At the r2SCAN + T-matrix and Boltzmann transport level, a Ti-for-Si substitution in 4H-SiC (P6_3mc, No. 186) (polytype 4H, quasicubic silicon site, 1×10^20 charge-neutral defects per cm³, mean over all directions) (remark: this method missed its lab check) shows a lattice thermal conductivity at 300 K (with only the defect's mass change) of 323 W/(m K) and a lattice thermal conductivity at 300 K (with only the defect's force-constant change) of 289 W/(m K).
At the LAK on r2SCAN geometries level, a Zn atom (bonded to 5 O at 1.91 to 2.41 Å) in In-Ga-Zn oxide (amorphous, 1:4:1 metal atomic ratio) (quenched structure 1, no defects) (remark: such values missed their lab check; a learned potential made the glass; the sign means little, as η is near 1) shows a quadrupole coupling C_Q of ⁶⁷Zn of -24.6 MHz.